Relaxed structures from a DFT study of a Si vacancy near the interface of SiO2 on Si0.75Ge0.25(110) strained to Si

They can include metastable forms and reference structures, such as a clean host or a free molecule. Learned potentials proposed many of the starting structures, and made any amorphous part.

A periodic cell (Ge48H12O146Si255, charge +1, net moment 1 μB), relaxed in HSE06:
461
Lattice="10.8886 11.5491 0 -10.8886 11.5491 0 -0.1192 0.8476 31.2664" pbc="T T T"
Si 1.493 4.071 0.561
Si -2.918 6.081 0.642
Si -9.383 11.861 0.625
Si 1.494 11.865 0.642
Si 1.514 15.644 0.569
Si 2.847 6.02 0.674
Si 1.463 7.894 0.657
Si -8.15 9.876 0.722
Si 2.724 9.876 0.718
Si -2.957 13.722 0.682
Si 7.933 13.712 0.657
Si -2.924 17.629 0.656
Si 2.865 17.586 0.693
Si 1.471 19.451 0.663
Si 6.712 8.039 0.848
Si -2.823 9.942 0.824
Si 8.07 9.943 0.803
Si -7.993 13.748 0.816
Si 2.896 13.747 0.797
Si -4.174 8.035 0.856
Si -4.25 11.776 0.909
Si 6.628 11.77 0.865
Si -4.208 15.691 0.862
Si 6.689 15.687 0.851
Si 0.005 0.303 2.501
Si -1.39 2.201 2.467
Si 0.01 4.122 2.465
Si -1.393 6.026 2.474
Si 0.004 11.853 2.519
Si -1.38 13.758 2.476
Si 0.023 15.677 2.469
Si -1.386 17.578 2.471
Ge 0.02 7.95 2.579
Si -1.342 9.924 2.624
Ge 0.02 19.505 2.576
Si -1.347 21.477 2.612
Si 4.015 6.047 2.707
Si -6.894 9.904 2.709
Si 3.986 9.905 2.701
Si 4.033 17.599 2.723
Ge -5.489 7.996 2.808
Ge 5.388 7.994 2.792
Si -5.544 11.796 2.82
Si 5.344 11.795 2.791
Si -6.839 13.727 2.816
Si 4.054 13.73 2.8
Ge -5.498 15.677 2.82
Ge 5.407 15.676 2.823
Si 1.283 4.165 4.487
Si -2.683 6.048 4.499
Si -9.652 11.819 4.533
Si 1.241 11.823 4.546
Si -2.724 13.749 4.466
Si 8.16 13.744 4.465
Si 1.294 15.717 4.491
Si -2.682 17.599 4.486
Si 2.663 6.051 4.595
Si 1.301 7.947 4.617
Ge -8.24 9.906 4.643
Ge -2.695 9.908 4.606
Ge 2.645 9.906 4.641
Ge 8.187 9.908 4.59
Si -4.091 11.842 4.631
Si 6.787 11.841 4.616
Si -4.024 15.686 4.646
Si 2.675 17.603 4.608
Si 1.307 19.497 4.611
Si -4.054 7.949 4.68
Si 6.829 7.948 4.657
Ge -8.285 13.751 4.654
Ge 2.614 13.753 4.65
Si 6.866 15.683 4.665
Si -1.381 17.647 6.447
Si -0.035 0.246 6.495
Ge -1.419 2.17 6.471
Ge -0.02 4.154 6.488
Si 4.087 6.048 6.478
Si -1.385 6.095 6.464
Si 5.436 7.977 6.543
Si -0.032 11.798 6.508
Ge -1.412 13.725 6.469
Si -5.415 15.701 6.524
Ge -0.013 15.708 6.49
Si 4.092 17.6 6.501
Si -0.019 19.536 6.541
Si -5.446 7.979 6.572
Si -0.024 7.986 6.552
Si -6.793 9.906 6.56
Si -1.368 9.895 6.583
Si 4.091 9.905 6.556
Si -5.421 11.813 6.562
Si 5.463 11.812 6.556
Ge -6.804 13.761 6.58
Ge 4.086 13.763 6.589
Si 5.477 15.702 6.555
Si -1.37 21.442 6.563
Ge -2.759 6.074 8.418
Ge 2.716 6.059 8.437
Ge -9.533 11.823 8.448
Si -2.753 13.747 8.448
Si -4.1 15.66 8.439
Ge -2.759 17.625 8.392
Si 1.343 4.11 8.463
Si -4.131 8.018 8.522
Si 1.344 8.008 8.47
Si 6.755 8.021 8.482
Si -8.137 9.884 8.49
Si -2.734 9.907 8.496
Si 2.745 9.883 8.488
Si 8.152 9.907 8.472
Si -4.082 11.824 8.481
Ge 1.358 11.825 8.463
Si 6.8 11.823 8.478
Si 8.13 13.745 8.457
Si -8.176 13.774 8.515
Si 2.711 13.781 8.527
Si 1.349 15.668 8.469
Si 6.785 15.66 8.486
Ge 2.729 17.613 8.467
Si 1.352 19.56 8.459
Si -1.393 2.196 10.375
Si -0.009 4.092 10.384
Ge -1.332 6.075 10.389
Si 4.086 6.099 10.375
Si 0.025 8.038 10.425
Si 5.427 8.003 10.417
Si -1.366 9.911 10.411
Si -10.913 11.831 10.41
Ge -5.456 11.815 10.436
Si -0.024 11.829 10.425
Ge 5.414 11.828 10.432
Si -1.377 13.744 10.361
Si -6.855 13.754 10.434
Si 0.001 15.647 10.39
Ge -5.468 15.686 10.375
Ge -1.324 17.63 10.355
Si 4.094 17.65 10.421
Si 0.033 19.589 10.406
Si -1.365 21.465 10.38
Si -5.442 8 10.476
Si -6.836 9.872 10.454
Si 4.037 9.882 10.453
Si 4.025 13.764 10.456
Ge 5.43 15.688 10.45
Si 1.33 4.112 12.31
Ge 2.664 6.086 12.275
Si 6.753 8.014 12.347
Ge 8.168 9.918 12.347
Si -9.521 11.819 12.316
Si -2.739 13.743 12.269
Si -8.196 13.75 12.347
Si 8.147 13.76 12.306
Si -4.07 15.649 12.282
Si 1.34 15.664 12.326
Ge -2.74 17.623 12.328
Ge 2.692 17.632 12.341
Ge -2.734 6.072 12.381
Si -4.133 8.001 12.437
Si 1.322 8.045 12.396
Si -8.158 9.916 12.397
Ge -2.681 9.885 12.411
Si 2.706 9.936 12.402
Si -4.077 11.828 12.393
Si 1.338 11.838 12.359
Si 6.786 11.858 12.389
Si 2.692 13.754 12.38
Si 6.798 15.659 12.402
Si 1.331 19.593 12.374
Si -5.444 15.642 14.139
Ge -1.332 2.242 14.221
Ge 4.112 6.067 14.205
Si -6.818 13.739 14.24
Ge -1.411 13.826 14.237
Si -1.305 17.637 14.224
Si 0.038 4.182 14.262
Si -1.326 6.084 14.3
Si 5.411 8.054 14.276
Si -5.461 11.841 14.287
Ge -0.024 11.827 14.341
Si 5.434 11.876 14.321
Si 4.056 13.757 14.298
Si 5.443 15.647 14.318
Si 0.03 15.715 14.261
Ge 4.101 17.628 14.333
Si 0.004 19.559 14.316
Si -1.372 21.441 14.312
Ge 0.044 23.351 14.301
Si 0.077 7.944 14.401
Si -5.448 8.044 14.398
Si -1.342 9.839 14.419
Si -6.841 9.933 14.372
Si 4.047 9.967 14.359
Si 1.5 4.086 16.099
Si 6.796 8.051 16.13
Si -4.23 15.786 16.098
Ge -2.764 17.639 16.089
Ge -2.749 6.091 16.212
Si 8.122 9.953 16.199
Si -4.14 11.864 16.219
Si 6.837 11.889 16.213
Si -8.113 13.69 16.187
Ge -2.803 13.845 16.223
Si 1.407 15.662 16.171
Si 6.79 15.682 16.231
Si 3.035 5.817 16.293
Si -2.805 9.938 16.264
Si 2.596 9.915 16.269
Si -9.527 11.837 16.295
Si 2.761 13.744 16.251
Ge 8.29 13.815 16.274
Si 2.719 17.583 16.267
Ge 1.323 19.534 16.338
Si -4.179 8.04 16.396
Si -8.159 9.937 16.36
Si 1.276 11.915 16.363
Ge 1.461 7.794 16.455
Si -6.028 16.242 17.543
Si -1.417 17.551 18.016
Si 0.354 4.261 18.096
Si -1.286 5.949 18.07
Si -6.74 13.992 18.069
Si 0.112 15.777 18.09
Si -1.453 21.546 18.119
Si -1.111 2.392 18.199
Si -1.485 9.992 18.18
Si 3.685 10.561 18.204
Si 5.553 11.908 18.168
Si -5.426 11.971 18.18
Si 4.145 13.819 18.168
Si -1.419 13.994 18.172
Si 5.495 15.744 18.185
Si 4.032 17.596 18.203
Si -0.221 19.549 18.209
Si -0.004 23.389 18.236
Si -0.175 7.996 18.264
Si -0.175 11.929 18.283
Si -5.604 8.029 18.366
Si -6.87 10.104 18.363
H -7.629 13.99 19.267
O -2.587 14.467 19.256
O -2.428 17.188 19.275
O -2.186 2.777 19.39
O 1.363 4.492 19.4
O -2.209 5.511 19.365
H 3.271 13.743 19.376
O 8.537 10.109 19.492
O 6.367 11.629 19.543
O -4.433 11.789 19.483
O 6.444 15.68 19.529
O 1.025 15.893 19.468
O -2.378 10.102 19.566
O 2.98 10.616 19.646
O -10.022 11.6 19.608
O 3.116 17.499 19.559
O 0.664 11.768 19.697
Si -5.607 17.084 19.653
O -4.812 7.724 19.797
O -7.732 10.356 19.752
Si -2.879 4.146 19.921
O 5.758 7.058 20.023
Si -2.921 15.847 20.042
O 3.777 5.381 20.212
O -4.512 16.038 20.285
Si 7.359 10.685 20.412
Si -3.482 10.901 20.438
Si 1.897 16.884 20.414
Si 0.518 7.903 20.487
Si 0.282 19.489 20.49
Si 2.212 5.257 20.556
Si -9.105 10.669 20.567
Si 1.628 10.83 20.586
O 1.61 6.735 20.767
O 1.095 9.359 20.909
O 1.119 20.798 20.931
O 6.576 9.397 20.993
O 1.002 18.108 20.961
H -1.03 19.544 21.159
H -0.669 7.654 21.32
Si -4.79 8.238 21.327
O -4.282 9.775 21.279
Si 5.963 7.95 21.36
O -2.094 15.728 21.407
O -2.653 4.141 21.487
O 7.94 11.667 21.546
O -2.816 11.935 21.484
O 2.458 16.062 21.671
O 2.19 4.425 21.937
O -6.262 8.24 22.011
O -8.965 11.443 21.963
O 1.856 11.545 21.987
O 4.534 8.214 22.077
O -3.889 7.269 22.281
O -4.02 18.677 22.432
O 3.052 13.671 22.629
O -6.089 15.522 22.614
O 4.913 15.524 22.551
O -7.86 13.602 22.697
Si 3.32 15.259 22.748
O 6.554 13.534 22.928
O -4.344 13.58 22.945
Si -7.663 15.188 22.886
Si -2.057 16.213 22.932
Si -2.212 4.58 22.954
O -1.744 6.137 23.026
Si 7.591 12.305 22.99
Si -3.211 12.434 22.973
O -1.701 17.797 23.039
Si -8.889 12.471 23.203
Si 2.033 12.572 23.222
O -0.994 3.664 23.45
Si -2.799 7.283 23.5
Si -4.845 14.999 23.527
O 0.604 1.615 23.634
Si -6.436 8.353 23.619
Si 6.038 14.925 23.564
O -3.546 15.967 23.551
Si -2.852 18.813 23.559
Si 4.358 8.325 23.681
O -2.465 8.871 23.682
O 8.939 12.761 23.725
O -1.897 12.954 23.722
O 0.674 13.286 23.716
O -0.897 15.384 23.661
O -2.596 20.417 23.689
O -3.574 4.341 23.81
O 6.86 11.145 23.813
O -3.83 11.195 23.768
O -7.682 9.28 23.996
O 3.111 9.265 24.033
Si -0.778 2.226 24.164
O -5.059 8.959 24.234
O 4.136 18.428 24.227
O 4.049 6.845 24.274
O 5.723 8.909 24.33
Si -0.709 13.891 24.255
O 2.92 15.643 24.275
O 2.918 3.985 24.437
Si -3.65 9.744 24.409
Si 7.122 9.708 24.463
O -8.319 11.726 24.519
O 2.648 11.777 24.488
O 0.734 10.118 24.918
H 0.377 20.609 24.886
O 0.759 21.485 24.87
H 0.286 9.28 25.03
Si -8.544 10.202 25.009
Si 2.336 10.279 25.03
O 5.297 14.758 25.003
O -5.459 14.899 25.033
O -3.071 6.843 25.055
O -3.071 18.358 25.11
Si -6.901 15.337 25.645
Si 3.886 15.343 25.553
O -0.871 2.472 25.768
Si 3.596 6.671 25.823
Si 3.635 18.239 25.761
O 1.993 6.878 25.942
O -0.819 14.022 25.867
O 2.03 18.485 25.886
O 7.536 9.949 25.999
O -3.305 9.965 25.968
O -0.608 7.127 26.138
O -0.584 18.655 26.136
O -1.837 4.859 26.332
Si -2.091 6.455 26.291
O 4.05 16.772 26.299
Si -2.066 17.993 26.331
O 4.066 5.229 26.384
O -1.838 16.397 26.386
O -8.032 9.973 26.53
O 2.857 10.039 26.547
H -4.264 12.28 26.489
H 6.603 12.276 26.524
O 3.231 14.248 26.522
O -6.491 7.831 26.597
O 4.338 7.852 26.62
O -7.437 14.187 26.625
Si -1.456 3.411 26.949
Si 0.773 7.013 26.984
Si -4.138 10.915 27
Si 6.734 10.914 27.041
Si -1.449 14.962 27.022
Si 0.818 18.555 26.952
O -5.587 10.272 27.202
Si -6.807 9.253 27.301
Si 4.049 9.275 27.331
O 5.291 10.27 27.274
O -2.757 7.023 27.643
O -2.784 14.335 27.69
O 8.109 14.345 27.653
O -2.721 18.576 27.679
O -9.468 12.85 27.793
O 1.387 12.848 27.821
O 0.97 8.321 27.895
O 0.885 17.284 27.911
O 0.992 19.83 27.91
O 0.801 5.782 27.997
Si -8.194 13.818 27.99
Si 2.653 13.832 27.96
O -0.4 3.547 28.169
O -0.421 15.125 28.26
O -3.41 10.917 28.44
O 7.499 10.922 28.459
O -1.016 12.042 28.574
O 9.902 12.036 28.557
O 2.178 3.642 28.683
O -1.225 9.448 28.743
O 2.173 15.169 28.739
O -1.201 20.993 28.734
Si 0.772 4.425 28.839
O 3.764 13.053 28.84
O -7.022 8.864 28.859
O 3.825 8.866 28.883
Si 0.793 15.998 28.856
O -3.484 4.955 28.959
Si -3.453 6.551 29.014
Si -10.311 12.117 28.959
Si 0.544 12.125 28.988
O -7.17 13.02 28.955
Si -3.458 14.909 29.044
Si 7.456 14.909 29.023
O -3.531 16.503 28.955
Si -3.464 18.099 29.024
O -4.96 7.135 29.105
Si 0.335 9.191 29.081
Si -1.967 10.84 29.108
Si 8.952 10.837 29.105
O -4.977 14.392 29.127
O 5.931 14.417 29.116
O -4.965 18.705 29.093
Si 0.36 20.731 29.072
O 1.133 22.153 29.122
O 1.103 10.614 29.155
Si -6.114 7.978 29.869
Si 4.76 7.977 29.869
Si 4.801 13.627 29.936
Si -6.092 13.623 29.989
O -2.565 6.992 30.307
O 8.313 14.461 30.334
O -2.576 18.523 30.32
O 0.532 4.765 30.402
O -10.184 12.869 30.389
O 0.67 12.876 30.417
O -2.597 14.477 30.356
O 0.562 16.411 30.399
O 0.468 8.516 30.539
O 0.487 20.076 30.539
O 3.79 6.957 30.671
O -2.062 10.937 30.71
O 8.863 10.932 30.708
O 3.791 18.524 30.676
O 5.516 12.469 30.802
O -5.37 8.993 30.878
O 5.506 8.991 30.877
H -7.318 10.74 30.856
H 3.557 10.753 30.853
O -5.37 12.473 30.855
O 3.984 14.6 30.932
O -6.888 14.631 30.969
H -5.285 16.576 31
H 5.59 16.572 31.007

A periodic cell (Ge48H12O146Si255), relaxed in HSE06:
461
Lattice="10.8886 11.5491 0 -10.8886 11.5491 0 -0.1192 0.8476 31.2664" pbc="T T T"
Si 1.496 4.062 0.571
Si -2.921 6.072 0.638
Si 1.472 7.883 0.647
Si -9.377 11.858 0.64
Si 1.498 11.857 0.642
Si 1.516 15.633 0.567
Si 2.854 6.007 0.683
Si -8.152 9.868 0.726
Si 2.729 9.868 0.718
Si -2.952 13.71 0.677
Si 7.937 13.703 0.654
Si -2.923 17.616 0.684
Si 2.859 17.581 0.689
Si 1.464 19.445 0.669
Si -4.177 8.027 0.85
Si -2.821 9.931 0.812
Si 8.078 9.932 0.819
Si -7.983 13.742 0.815
Si 2.901 13.738 0.797
Si 6.689 15.676 0.848
Si 6.718 8.029 0.869
Si -4.252 11.765 0.891
Si 6.633 11.759 0.864
Si -4.204 15.676 0.876
Si 0.006 0.292 2.51
Si -1.391 2.188 2.468
Si 0.009 4.109 2.467
Si -1.394 6.015 2.466
Si 0.005 11.841 2.516
Si -1.381 13.744 2.475
Si 0.027 15.661 2.468
Si -1.382 17.562 2.487
Ge 0.021 7.938 2.564
Si -1.343 9.912 2.614
Ge 0.019 19.493 2.585
Si -1.345 21.466 2.629
Si 4.021 6.034 2.712
Si -6.894 9.892 2.71
Si 3.988 9.894 2.704
Si 4.032 17.587 2.717
Ge -5.49 7.984 2.803
Ge 5.389 7.984 2.804
Si -5.54 11.783 2.808
Si 5.349 11.782 2.791
Si -6.835 13.714 2.814
Si 4.058 13.717 2.8
Ge -5.493 15.663 2.835
Ge 5.408 15.664 2.821
Si 1.281 4.15 4.487
Si -2.683 6.035 4.493
Si -9.652 11.805 4.542
Si 1.239 11.808 4.544
Si -2.722 13.733 4.467
Si 8.161 13.729 4.467
Si 1.297 15.7 4.491
Si -2.68 17.582 4.499
Si 2.662 6.035 4.59
Si 1.3 7.932 4.605
Ge -8.241 9.891 4.645
Ge -2.694 9.893 4.597
Ge 2.643 9.891 4.64
Ge 8.19 9.893 4.605
Si -4.091 11.827 4.622
Si 6.789 11.825 4.619
Ge -8.286 13.737 4.648
Ge 2.617 13.736 4.649
Si 2.676 17.586 4.606
Si 1.307 19.48 4.617
Si -4.055 7.935 4.675
Si 6.832 7.932 4.665
Si -4.021 15.67 4.665
Si 6.866 15.669 4.664
Si -0.034 0.228 6.505
Ge -1.42 2.152 6.475
Ge -0.024 4.138 6.487
Si 4.086 6.029 6.469
Si -1.387 6.08 6.458
Si -0.023 7.971 6.539
Si 5.434 7.957 6.543
Si -0.033 11.782 6.507
Ge -1.414 13.708 6.473
Si -5.414 15.682 6.545
Ge -0.009 15.688 6.49
Si -1.382 17.624 6.459
Si 4.092 17.582 6.5
Si -0.018 19.514 6.549
Si -5.448 7.962 6.567
Si -6.795 9.889 6.56
Si -1.369 9.879 6.573
Si 4.089 9.886 6.555
Si -5.424 11.797 6.552
Si 5.464 11.791 6.557
Ge -6.806 13.745 6.572
Ge 4.088 13.743 6.588
Si 5.477 15.683 6.552
Si -1.367 21.422 6.577
Ge 2.718 6.038 8.421
Ge -2.764 6.055 8.411
Ge -2.76 17.596 8.404
Si 1.338 4.093 8.462
Si -4.135 8 8.517
Si 1.347 7.99 8.455
Si 6.754 7.994 8.478
Si -8.138 9.861 8.492
Si -2.742 9.892 8.479
Si 2.748 9.867 8.489
Si 8.151 9.879 8.483
Ge -9.532 11.803 8.459
Si -4.09 11.808 8.471
Ge 1.356 11.807 8.464
Si 6.802 11.796 8.478
Si -2.757 13.729 8.452
Si 8.124 13.721 8.457
Si -8.18 13.758 8.502
Si 2.717 13.757 8.527
Si -4.111 15.637 8.477
Si 1.354 15.644 8.468
Si 6.782 15.639 8.484
Ge 2.732 17.59 8.468
Si 1.351 19.536 8.466
Si -1.4 2.166 10.375
Si -0.025 4.064 10.378
Ge -1.337 6.054 10.378
Si 4.088 6.075 10.352
Si 0.012 8.024 10.395
Si 5.436 7.978 10.411
Si -1.375 9.898 10.389
Ge -5.472 11.799 10.42
Si -0.029 11.813 10.425
Ge 5.433 11.802 10.441
Si -6.874 13.731 10.423
Si -1.385 13.729 10.367
Si 0.007 15.62 10.386
Ge -5.47 15.659 10.436
Ge -1.325 17.598 10.366
Si 4.095 17.628 10.424
Si 0.031 19.557 10.414
Si -1.367 21.434 10.395
Si -0.036 23.347 10.415
Si -5.442 7.977 10.474
Si -6.841 9.848 10.456
Si 4.048 9.858 10.453
Si 4.037 13.732 10.453
Ge 5.431 15.662 10.451
Ge 2.625 6.054 12.206
Si 1.312 4.075 12.299
Si 6.775 7.988 12.328
Si -9.565 11.76 12.341
Si -8.242 13.694 12.313
Si -2.746 13.739 12.279
Si 8.172 13.743 12.328
Si 1.36 15.623 12.312
Ge -2.723 17.591 12.349
Ge 2.69 17.604 12.342
Ge -2.73 6.042 12.376
Si -4.124 7.979 12.43
Si 1.309 8.023 12.352
Si -8.169 9.88 12.398
Ge -2.705 9.888 12.375
Si 2.707 9.904 12.393
Ge 8.186 9.894 12.378
Si -4.091 11.826 12.368
Si 1.341 11.807 12.353
Si 6.807 11.836 12.405
Si 2.707 13.714 12.373
Si -4.087 15.639 12.376
Si 6.804 15.631 12.4
Si 1.316 19.56 12.389
Ge 4.046 6.058 14.126
Si 5.416 7.986 14.213
Si -6.843 13.703 14.166
Ge -1.411 13.809 14.241
Si -5.511 15.619 14.224
Si 0.059 15.671 14.241
Si -1.289 17.561 14.248
Ge -1.295 2.228 14.251
Si 0.105 4.175 14.309
Si -1.315 6.049 14.289
Si 0.018 7.959 14.32
Si 4.059 9.915 14.344
Si -5.458 11.819 14.267
Ge -0.024 11.816 14.334
Si 5.435 11.829 14.323
Si 4.066 13.719 14.297
Si 5.447 15.612 14.314
Ge 4.112 17.601 14.327
Si -0.015 19.514 14.337
Si -5.441 8.018 14.389
Si -1.362 9.839 14.359
Si -6.83 9.912 14.357
Si -1.439 21.362 14.413
Ge 0.023 23.294 14.366
Si 1.638 4.173 16.141
Ge -2.801 17.396 16.064
Ge -2.747 6.032 16.195
Si 2.977 6.113 16.237
Si 6.597 7.732 16.195
Si -2.776 9.869 16.228
Si 2.594 9.95 16.249
Si -4.079 11.781 16.164
Si 6.817 11.771 16.23
Si -7.995 13.752 16.18
Ge -2.843 13.838 16.198
Si 6.796 15.615 16.227
Si 1.428 15.654 16.157
Ge 1.351 7.92 16.344
Si 7.965 9.73 16.288
Si -8.137 9.948 16.346
Si -9.461 11.887 16.32
Si 2.774 13.739 16.252
Ge 8.275 13.723 16.274
Si 2.731 17.58 16.261
Ge 1.344 19.543 16.33
Si -4.168 7.989 16.384
Si 1.273 11.93 16.356
Si -4.611 15.604 16.377
Si 5.13 6.136 17.241
Si -6.17 14.079 17.653
Si -1.271 5.943 18.045
Si -1.384 17.547 17.953
Si 0.375 4.254 18.063
Si -5.357 11.901 18.117
Si -1.434 14.003 18.136
Si 0.125 15.763 18.068
Si -1.486 21.51 18.113
Si -1.098 2.375 18.17
Si -0.185 8.008 18.222
Si -1.479 9.992 18.162
Si 3.713 10.433 18.221
Si 5.532 11.858 18.182
Si 4.153 13.784 18.177
Si 5.505 15.708 18.183
Si 4.049 17.569 18.194
Si -0.202 19.543 18.189
Si -0.011 23.363 18.206
Si -6.85 10.092 18.344
Si -0.179 11.941 18.283
Si -5.599 8.006 18.356
H -6.706 14.729 18.875
O -2.582 14.535 19.222
O -2.338 17.262 19.28
O -2.14 2.784 19.381
O 1.344 4.459 19.4
O -2.183 5.513 19.354
H 3.269 13.726 19.378
O 8.581 10.118 19.537
O 6.386 11.61 19.546
O -4.403 11.763 19.458
O 6.473 15.668 19.519
O 1.032 15.862 19.457
Si -5.618 17.351 19.517
O -2.365 10.076 19.558
O -10.065 11.539 19.597
O 3.13 17.465 19.552
O -7.722 10.378 19.725
O 2.972 10.551 19.652
O 0.674 11.76 19.692
O -4.803 7.711 19.791
Si -2.849 4.146 19.905
O 3.789 5.397 20.006
Si -2.97 15.932 19.951
O -4.573 16.172 19.97
O 5.745 7.213 20.167
Si 0.533 7.896 20.434
Si 7.408 10.73 20.441
Si -3.464 10.882 20.424
Si 1.901 16.858 20.396
Si 2.255 5.276 20.464
Si -9.1 10.653 20.546
Si 0.303 19.474 20.474
Si 1.627 10.811 20.581
O 1.664 6.758 20.686
O 1.048 9.357 20.92
O 1.008 18.084 20.942
O 1.171 20.765 20.928
O 6.658 9.484 21.141
H -0.999 19.546 21.16
H -0.649 7.577 21.253
Si -4.783 8.231 21.315
O -4.269 9.765 21.275
O -2.318 15.795 21.407
O -2.624 4.146 21.476
Si 5.967 8.074 21.493
O 7.994 11.759 21.534
O -2.807 11.922 21.474
O 2.455 16.045 21.666
O 2.285 4.481 21.868
O -8.966 11.455 21.933
O -6.257 8.239 22
O 1.871 11.528 21.987
O 4.534 8.387 22.172
O -3.891 7.264 22.281
O 4.918 15.54 22.55
O 3.078 13.661 22.624
O -6.042 15.525 22.593
O -4.077 18.736 22.561
O -7.853 13.626 22.652
Si 3.327 15.253 22.74
Si -7.624 15.21 22.836
Si -2.193 4.598 22.94
O -4.312 13.589 22.945
O 6.572 13.566 22.933
Si -2.124 16.237 22.926
O -1.728 6.156 23.019
Si 7.621 12.348 22.989
Si -3.197 12.426 22.96
O -1.742 17.815 23.07
Si -8.874 12.49 23.167
Si 2.039 12.574 23.207
O -0.974 3.691 23.455
Si -2.794 7.289 23.491
Si -4.835 14.99 23.546
O 0.625 1.636 23.622
Si -6.435 8.356 23.604
Si 6.052 14.956 23.56
O -0.93 15.374 23.563
Si -2.863 18.844 23.63
O -2.466 8.878 23.671
O -1.878 12.922 23.717
O 0.682 13.313 23.674
O -3.559 15.976 23.653
O -3.561 4.372 23.795
Si 4.358 8.409 23.774
O -3.837 11.198 23.759
O 6.89 11.176 23.795
O 8.956 12.795 23.752
O -2.587 20.444 23.764
O -7.681 9.286 23.98
O 3.075 9.288 24.147
Si -0.75 2.254 24.166
O -5.062 8.962 24.229
Si -0.709 13.905 24.207
O 4.132 18.435 24.219
O 4.074 6.897 24.299
O 2.925 15.635 24.27
O 2.928 4.012 24.384
O 5.715 8.997 24.444
Si -3.653 9.747 24.396
Si 7.136 9.769 24.509
O -8.293 11.744 24.482
O 2.632 11.813 24.509
H 0.384 20.647 24.873
O 0.771 21.521 24.862
O -3.07 6.851 25.047
Si -8.529 10.225 24.987
O 0.714 10.188 25.037
O 5.317 14.788 25.003
O -5.49 14.859 25.032
H 0.265 9.351 25.141
Si 2.319 10.34 25.112
O -3.078 18.386 25.174
Si 3.895 15.352 25.547
Si -6.927 15.34 25.616
O -0.831 2.5 25.772
Si 3.58 6.675 25.827
O -0.81 14.066 25.82
Si 3.637 18.251 25.754
O 1.97 6.846 25.923
O 2.034 18.5 25.889
O -3.303 9.966 25.956
O 7.568 10.056 26.032
O -0.619 7.139 26.148
O -0.574 18.677 26.153
O -1.841 4.868 26.334
Si -2.1 6.463 26.289
O 4.045 16.782 26.295
O 4.059 5.228 26.364
O -1.819 16.419 26.399
Si -2.051 18.013 26.368
O -8.016 9.995 26.51
H -4.248 12.284 26.488
O 3.254 14.25 26.52
O -6.485 7.843 26.586
O 2.875 10.121 26.622
H 6.506 12.311 26.609
O -7.498 14.204 26.591
O 4.272 7.857 26.664
Si -1.446 3.423 26.949
Si 0.769 7.014 26.979
Si -4.126 10.917 26.992
Si -1.431 14.973 27.004
Si 0.83 18.571 26.962
Si 6.72 10.949 27.097
O -5.577 10.281 27.203
Si -6.802 9.265 27.29
O 5.324 10.217 27.338
Si 4.035 9.285 27.382
O -2.776 7.027 27.637
O 8.119 14.343 27.647
O -2.763 14.344 27.68
O -2.689 18.591 27.725
O -9.478 12.86 27.804
O 1.396 12.855 27.816
O 0.993 8.334 27.869
O 0.896 17.297 27.92
O 1.005 19.846 27.919
O 0.793 5.803 28.016
Si -8.207 13.834 27.979
Si 2.667 13.835 27.954
O -0.403 3.565 28.179
O -0.395 15.12 28.238
O -3.393 10.909 28.429
O 7.498 10.964 28.508
O -1.004 12.04 28.57
O 9.902 12.051 28.582
O 2.175 3.656 28.684
O -1.205 9.444 28.73
O 2.192 15.175 28.73
O -1.199 21.009 28.732
Si 0.771 4.439 28.849
O -7.021 8.871 28.846
O 3.771 13.048 28.838
Si 0.808 15.999 28.849
O 3.811 8.864 28.931
O -7.159 13.04 28.921
O -3.486 4.949 28.952
Si -3.464 6.545 29.009
Si -10.31 12.127 28.975
Si 0.556 12.128 28.984
Si -3.443 14.91 29.036
Si 7.463 14.903 29.018
O -3.523 16.505 28.957
Si -3.456 18.1 29.049
O -4.973 7.124 29.101
Si 0.358 9.192 29.067
Si -1.952 10.832 29.1
Si 8.959 10.85 29.128
O -4.962 14.392 29.117
O 5.939 14.407 29.113
O -4.958 18.707 29.104
Si 0.36 20.742 29.078
O 1.134 22.163 29.134
O 1.117 10.618 29.151
Si -6.123 7.977 29.86
Si 4.765 7.967 29.891
Si 4.808 13.619 29.935
Si -6.086 13.626 29.971
O -2.573 6.987 30.3
O -2.586 14.476 30.35
O 8.318 14.458 30.331
O -2.573 18.514 30.35
O 0.532 4.767 30.413
O -10.176 12.878 30.403
O 0.68 12.876 30.413
O 0.567 16.397 30.395
O 0.493 8.505 30.518
O 0.479 20.08 30.543
O 3.805 6.932 30.685
O -2.052 10.921 30.702
O 8.889 10.918 30.734
O 3.776 18.529 30.664
O -5.371 12.469 30.834
O 5.52 12.459 30.801
O -5.372 8.986 30.869
O 5.513 8.979 30.898
H -7.323 10.731 30.857
H 3.564 10.751 30.855
O 3.989 14.591 30.93
O -6.887 14.625 30.956
H -5.28 16.57 31.013
H 5.59 16.562 31.003
